Simulation summary

Calculations on CuSnP in Pnma with HSE06+D3 yield an energy of formation of -0.06 eV/atom.

Calculations on Ti3PtP2 in Pmm2 with r2SCAN+rVV10 yield an energy of formation of -1.15 eV/atom.

Calculations on the (01-12) surface of Co3AlTiO8 in R-3m (no spin) with r²SCAN (remark: may be polar) yield a surface energy of 1.54 J/m2.

Calculations on GdSc3O6 in No. 206 with r²SCAN yield a density of 5.03 g/cm³, an energy above competing phases of 53 meV/atom and a cohesive energy of 7.09 eV/atom.

Calculations on Pd2SnS12 in P-1 with the RPA on formation and cohesion (on r2SCAN's orbitals) (remark: from white Sn) yield a formation energy by the RPA of -0.16 eV per atom.

With r²SCAN, we obtain for Fe2AlSn in No. 225 a net moment of 0.00 μB/atom.

With r²SCAN, we obtain for Pd3InSi4 in No. 6 an energy of formation of -0.35 eV/atom.

Calculations on Co2ZnGe in No. 187 with r²SCAN yield a largest atomic moment of 1.19 μB, a magnetisation of 0.00 T, a size of the spin polarisation at Fermi level of 0.00 % and a lead of parallel spins over the best other order of -18 meV per magnetic atom.

With r²SCAN, we obtain for NaCaNi2N2 in No. 134 a volume of 14.3 Å³/atom.

Calculations on LiHg4SbTe3 in No. 215 with r2SCAN+rVV10 yield a net moment of 0.00 μB/atom.

Calculations on LaNbF7 in P1 with r2SCAN+rVV10 yield a net moment of 0.00 μB/atom.

With r²SCAN, we obtain for AgTiVO5 in No. 14 a volume of 12.7 Å³/atom.